Computed values

The (100) facet of HfTiNi2Si2 (space group Pmn21) (3.7 Å thick) was studied in r²SCAN, where its surface energy σ equals 2.40 J/m^2.